Simulation summary

compound; space group; case; functional; remark; result
H/IrSi(011), Si-terminated, axes b < a < c; -; surface cell area 1.57 nm²; rev-vdW-DF2; -; "work function (12.7 per nm²) 5.00 eV; mean Bader charge per adsorbate (12.7 per nm²) -0.29 e; work function (17.8 per nm²) 4.68 eV; mean Bader charge per adsorbate (17.8 per nm²) -0.23 e"
an adlayer of NO on Ru(10-11); -; 0.93 nm² cell; rev-vdW-DF2; -; "work function (1.1 per nm²) 5.35 eV; mean Bader charge per adsorbate (1.1 per nm²) -0.97 e; work function (3.2 per nm²) 5.64 eV; mean Bader charge per adsorbate (3.2 per nm²) -0.95 e; work function (4.3 per nm²) 5.69 eV; mean Bader charge per adsorbate (4.3 per nm²) -0.79 e"
one Li atom on free-standing monolayer 1H-NbS2 with two S vacancies, one in each face and as close as they can be; -; where it lands, in a periodic sheet of 46 atoms; rev-vdW-DF2; -; work function (on the atom's side) 5.37 eV
scandium trialuminide; Pm-3m; free-standing [100] NW (diameter 0.92 nm), Al12Sc4 per period, 16 atoms in total; PBEsol on rescaled r²SCAN geometries; this method missed its lab check on elements' work functions; work function 3.75 eV
cyclopentadienyl (Cp) adlayer on Ir(111); -; surface cell area 1.03 nm²; rev-vdW-DF2; -; "work function (1.0 per nm²) 4.67 eV; mean Bader charge per adsorbate (1.0 per nm²) -0.07 e; work function (1.9 per nm²) 4.02 eV; mean Bader charge per adsorbate (1.9 per nm²) -0.19 e; work function (2.9 per nm²) 3.69 eV; mean Bader charge per adsorbate (2.9 per nm²) -0.27 e"
one Pt atom on freestanding single-layer graphene hosting a DV(555-777) defect; -; adsorption minimum, periodically repeated 70-atom sheet; r²SCAN+rVV10; -; work function (on the atom's side) 4.52 eV
Al on Ti(0001) in pseudomorphic registry; -; film thickness 1 ML; r²SCAN+rVV10; the slab's magnetism may be an artefact; "work function 4.43 eV; shortest distance from the first layer to substrate Ti 2.85 Å; magnitude of the top layer's Hirshfeld spin moment per atom 0.00 μB"
metallic rhodium; Fm-3m; substrate-free layer, 1.21 nm thick, parallel to the (110) plane, 9 atomic layers thick, top surface covered by an ordered chlorine overlayer at 9.8 atoms nm⁻²; PBEsol on rescaled r²SCAN geometries; this method missed its lab check on elements' work functions; work function (mean of the top and bottom faces) 4.91 eV